[r²SCAN+rVV10] polar orthorhombic Hf0.5Zr0.5O2 (space group 29) with a cation-site Ti fraction of 6.25%, stress-free, one Hf15Zr15Ti2O64 SQS, homogeneous ferroelectric reversal, oxygen shifting across the cation planes via the Pbcm phase: volume per cation at the transition state = 32.41 Å³, calculated bandgap (at the transition state) = 3.54 eV